GeC<sub>2</sub>O<sub>6</sub> (C222); DFT (PBEsol); electron effective mass 0.79 m_e
SnPb2Si3Ge6 (P31m); r2SCAN meta-GGA; cell length a 7.192 Å; cell parameter along the c axis 6.906 Å
AuIn<sub>4</sub> (Ccce); PET-OMat-S (machine-learned potential); mean atomic volume 26.0 Å³/atom
(11-20) ordered In<sub>0.5</sub>Ga<sub>0.25</sub>Al<sub>0.25</sub>Sb surface (P3m1), 8.9 Å slab; DFT-LDA; valence band maximum below the vacuum level 4.94 eV
PtPBr (P3m1); r2SCAN+D3(BJ); DOS within ~0.4 eV of E<sub>F</sub> 0.085 states/eV per atom
LiPt (Pm-3m), N<sub>i</sub>[0] center, 32 atoms/cell; DFT (PBE); maximum atomic displacement in the host lattice 0.356 Å
YSc<sub>2</sub>In<sub>2</sub>N<sub>5</sub> (R3m), Y<sub>Sc</sub>[0] center (site 2 of 2), 30-atom cell, chemical potentials of the pure elements; r2SCAN meta-GGA; formation enthalpy 0.52 eV
zinc-blende GeC (F-43m); DFT (PBE); computed band-gap energy 1.65 eV
NaMnSb (P4/nmm); MS2; largest on-site spin moment 3.838 μB [observed: ordered moment 4.08 μB (PbFCl type, for Mn, extrapolated to 0 K)]
Na4Li2ZnGa2 (Cm); r2SCAN+D3(BJ); DOS within ~0.4 eV of E<sub>F</sub> 0.363 states/eV per atom
ordered Hf<sub>0.5</sub>Zr<sub>0.25</sub>Ti<sub>0.25</sub>Si (Pm), Y<sub>Hf</sub> center (site 2 of 2), +4.5% biaxial strain in the (001) plane (indexed on the ordered cell), 25% Y doping; DFT (PBEsol); DOS within ~0.4 eV of E<sub>F</sub> 0.375 states/eV per atom
MnFe<sub>3</sub> (R-3m); r2SCAN meta-GGA; magnetic moment 1.99 μB/atom